Computed values

H/Si0.5Ge0.5(100)-(2×1) with two H per dimer, one on each atom, surface Si atom (bonded to 2 Si and Ge, and to Al of the adsorbate; level with the adsorbate-free surface's top heavy atom) beside the adsorbed product of the step Si-H* + AlMe2(OiPr) → Si-AlMe(OiPr)* + CH4, areal coverage of 0.82 per square nanometer by PBEsol ΔSCF on r2SCAN+rVV10 geometries (remark: its lab check passed, but had no case like this; one random arrangement of the alloy; the product may have lower forms) => core-level Si 2p3/2 binding energy (from the vacuum level of the adsorbate-free surface, calibrated to one measured line) 103.85 eV, core-level Si 2p3/2 binding-energy shift (relative to the substrate's own line) -0.24 eV
bare, unpassivated (110) InAs, Si atom (in C3H9Si; bonded to 3 C, and to As of the surface) of the adsorbed product of the step SiMe3(NMe2) → SiMe3* + NMe2*, areal coverage of 0.64 per square nanometer by HSE06 ΔSCF on r2SCAN+rVV10 geometries (remark: its lab check passed, but had no case like this; the product may have lower forms) => core-level Si 2p3/2 binding energy (from the vacuum level of the adsorbate-free surface, calibrated to one measured line) 104.93 eV
beta-Si3N4 (0001) (clean surface), surface Si atom (bonded to 4 N; 0.6 Å below the adsorbate-free surface's top heavy atom) beside reacted SF6 (split into F2S (on N) and 4 × F (on Si)), areal coverage of 0.67 per square nanometer by r2SCAN ΔSCF on r2SCAN+rVV10 geometries (remark: its lab check passed, but had no case like this; the surface is metastable, as it has a lower form; other products may be lower) => core-level Si 2p3/2 binding energy (from the vacuum level of the adsorbate-free surface, calibrated to one measured line) 107.46 eV, core-level Si 2p3/2 binding-energy shift (relative to the substrate's own line) 0.65 eV, initial-state part of the Si 2p3/2 shift (relative to the substrate's own line) 0.85 eV, final-state (screening) part of the Si 2p3/2 shift (relative to the substrate's own line) -0.20 eV
bare (110)-oriented molybdenum surface, Si atom (in SiH2; bonded to 2 H, and to 4 Mo of the surface) of reacted SiH3Cl (split into SiH2 (on Mo), H (on Mo) and Cl (on Mo)), areal coverage of 0.89 per square nanometer by r2SCAN ΔSCF on r2SCAN+rVV10 geometries (remark: its lab check passed, but had no case like this; other products may be lower) => core-level Si 2p3/2 binding energy (from the Fermi level, calibrated to one measured line) 99.10 eV